Simulation summary

(100) CuFeZr3 surface [C2/m], film thickness 15.7 Å by optPBE-vdW (remark: doubtful: it includes the strain energy of another functional's geometry) → surface energy 1.75 J/m²
GeO [Pmn2_1], two-dimensional structure, 4L by HSE06 → electron affinity 3.32 eV